Computed values

| compound | system | theory | remark | result |
|---|---|---|---|---|
| In₂O₃ (cubic, Ia-3) with 6.25% Zr occupancy of the In sublattice (1.9×10²¹ cm⁻³) | periodic array of neutral dopants, site beside 6 O, at the undoped r2SCAN lattice, site symmetry 2 | r2SCAN | the same calculation in HSE06 missed its lab check; another form is close in energy, and other methods may prefer it | change in the electron optical mass on including SOC (rigid bands of the undoped host filled with as many electrons) 0.0 % |
| gaseous AsO2I | name: iododioxoarsenic | B2GP-PLYP-D3(BJ)//ωB97X-D3(BJ) | not checked against measurements; probably a little low, as the bonds to iodine come out too short | vertical electron affinity (VEA) 1.60 eV; anion VDE 3.70 eV |